monoclinic Y3Zn2Ga4 in No. 12 | r²SCAN | density of states within about 0.4 eV of the Fermi level 0.450 states/eV per atom